DFT results

hexagonal GaN, point defect Cu_Ga, charge 0, spin 1, about Cs symmetry, nucleus: Ga with 4 N at 1.94 to 1.96 Å, 3.23 Å from the atom with the most spin
functional: PBEsol on HSE06 geometries
remark: the isotropic part lacks core polarization
Fermi contact term for ⁶⁹Ga: -14.0 MHz
anisotropic part (A∥ − a_iso)/2 of the ⁶⁹Ga hyperfine interaction: 1.75 MHz